Computed values

crystal, space group, functional, calculated min. direct gap [eV]
tetragonal CaIn2Te4, P4/nbm, r²SCAN, 1.04